First-principles data

When Cl on O's site next to Y on Zr's site in monoclinic ZrO2 [P21/c] (charge +1, spin 1/2, on the O site with 3 Zr at a mean 2.09 Å, about C1 symmetry, nucleus: Zr with 6 O at 2.02 to 2.30 Å and 1 Cl at 2.47 Å, 2.3 Å from the atom with the most spin) is calculated with HSE06 (remark: this charge is never the stable one; the isotropic part is numerically unsure by about 3 MHz; the isotropic part lacks core polarization), the a_iso(⁹¹Zr) is 7.86 MHz.